Calculated properties

When KAlSi (P4/nmm) is calculated with r2SCAN meta-GGA, the K_0 is 27 GPa.
When Cu3P4S3I3 (Pnma, no. 62) is calculated with r²SCAN+rVV10, the K_0 is 23 GPa.
When LiCuO2 (P21/c, no. 14) is calculated with r²SCAN+U+rVV10, the K_0 is 97 GPa.
When Ta4NbC5 (I4/m, no. 87) is calculated with r2SCAN meta-GGA, the K_0 is 335 GPa.
When La5As4Se (Immm) is calculated with r²SCAN+rVV10, the K_0 is 73 GPa.
We ran r2SCAN meta-GGA on La4MgSi4 (Pnma) and found that its K_0 is 57 GPa.
When Ba2Sr2O(O2)3 (Pmma, no. 51) is calculated with r²SCAN+rVV10, the K_0 is 74 GPa.
When Sc3ZrSi3Bi (Cmcm, no. 63) is calculated with r²SCAN+rVV10, the K_0 is 90 GPa.
We ran r²SCAN+U on lanthanum iron garnet (La3Fe5O12) and found that its K_0 is 151 GPa.
When Zn2SiS4 (C2221, no. 20) is calculated with r2SCAN meta-GGA, the K_0 is 44 GPa.
When SrCrO3 (strontium chromite) (P4/mmm, no. 123) is calculated with r2SCAN meta-GGA, the K_0 is 190 GPa. In the lab, SrCrO3 (perovskite, Pm-3m) shows a bulk modulus of 178 GPa (298 K, high-pressure x-ray diffraction).
When LiCo4P12 (Im-3) is calculated with r2SCAN meta-GGA, the K_0 is 153 GPa.
We ran r2SCAN meta-GGA on MoPoO5 (P-1, no. 2) and found that its K_0 is 56 GPa.
We ran r²SCAN+rVV10 on SrLaSbSe4 (Pnma) and found that its K_0 is 51 GPa.
When KBa4C12H8 (P-3m1) is calculated with r²SCAN+rVV10, the K_0 is 62 GPa.
When Sc2Hf5TiN8 (P4/mmm, no. 123) is calculated with DFT-LDA, the K_0 is 284 GPa.
We ran r²SCAN+rVV10 on CsSrSb (P4/nmm, no. 129) and found that its K_0 is 17 GPa.
When FeB-type NdPt is calculated with r2SCAN meta-GGA, the K_0 is 101 GPa.
When Dy5Cr(BO3)6 (P-3, no. 147) is calculated with r2SCAN meta-GGA, the K_0 is 160 GPa.
When W3NiGa2C (Fd-3m) is calculated with DFT (PBEsol), the K_0 is 275 GPa.
When Mg3Rh6Ga2Bi (I4/mmm, no. 139) is calculated with r2SCAN meta-GGA, the K_0 is 73 GPa.
When CsBa7Ir12O36(O2) (P1) is calculated with r2SCAN meta-GGA, the K_0 is 102 GPa.
When Ga4AlN5 (I-4m2, no. 119) is calculated with r²SCAN+rVV10, the K_0 is 203 GPa.
We ran r2SCAN meta-GGA on RaSr2(O2)3 (P-1, no. 2) and found that its K_0 is 78 GPa.
When Cs3SiB11H2 (Cmcm, no. 63) is calculated with r²SCAN+rVV10, the K_0 is 54 GPa.
We ran r2SCAN meta-GGA on YTi3O6 (P-1, no. 2) and found that its K_0 is 147 GPa.
When FeCo2Pd6 (P-31m, no. 162) is calculated with r2SCAN meta-GGA, the K_0 is 182 GPa.
When Ba5Ru2O9(O2) (C2/c, no. 15) is calculated with r²SCAN+rVV10, the K_0 is 97 GPa.
We ran r2SCAN meta-GGA on La6TeO12 (R-3, no. 148) and found that its K_0 is 129 GPa.
When CaRe8Ru47 (P-6m2) is calculated with r2SCAN meta-GGA, the K_0 is 327 GPa.
When Li2CaMgAl2N4 (P-1, no. 2) is calculated with r2SCAN meta-GGA, the K_0 is 113 GPa.
When CuVO3 (C2/c, no. 15) is calculated with r²SCAN+U, the K_0 is 34 GPa.